Calculated properties

When CrITe2 in C2/m, #12 is calculated with r2SCAN+rVV10, the net moment is 0.75 μB per atom.
When Au8Co in I4/mmm, #139 is calculated with r2SCAN+rVV10 (remark: not the ground state; doubtful: the run may have ended in a false, metastable or unconverged electronic or spin state), the net moment is 0.23 μB per atom.
We ran PBEsol on a (11-20) film of LaScSe2 (about 12 Å thick (on the ordered crystal's own axes), with Sm for the outermost La) and found that its net moment is 0.53 μB per atom.
We ran vdW-DF-cx on ClI5Mn2 in Amm2, #38 and found that its net moment is 1.00 μB per atom.
We ran PBEsol on a film, in (110) orientation, of AlPt2Ti (≈8 Å thick, Al → Ga substitution at the outermost Al sites) (remark: doubtful) and found that its net moment is 0.16 μB per atom.
We ran r2SCAN on a (110)-oriented Al2Co2NiPt surface in P4mm, #99 (slab thickness = 5.9 Å) and found that its net moment is 0.48 μB per atom.
We ran WC on a (0001) film of Mn2Ga2Si (about 10 Å thick (on the ordered crystal's own axes), with Pb for the outermost Ga) and found that its net moment is 0.61 μB per atom.
We ran LDA+U on CoMoO6Te in P21212, #18 (remark: not the ground state) and found that its net moment is 0.33 μB per atom.
When CoPtCu in P4mm is calculated with HSE06, the net moment is 0.72 μB per atom.
We ran LDA on Pd2Pu in Fd-3m, #227 and found that its net moment is 1.76 μB per atom.
When VOCl (vanadium(III) oxychloride) in Pmmn, #59 is calculated with LDA, the net moment is 0.67 μB per atom.
We ran HSE12 on the (11-20) facet of Cr2GaC (chromium gallium carbide) in R-3m, #166 (slab thickness = 5.7 Å) and found that its net moment is 1.30 μB per atom.
When Ti2Nb2Mo2CoCu in P-4m2 is calculated with PBEsol, the net moment is 0.06 μB per atom.
We ran r2SCAN on a (10-11)-oriented Co2Ni3 surface in R-3m, #166 (slab thickness = 8.4 Å) and found that its net moment is 1.22 μB per atom.
When the (110) surface of MnO2 in I4/m (20.6 Å film) is calculated with r2SCAN (remark: not the ground state), the net moment is 1.00 μB per atom.
When O7Ti2V2 in P-1, #2 is calculated with PBEsol, the net moment is 0.36 μB per atom.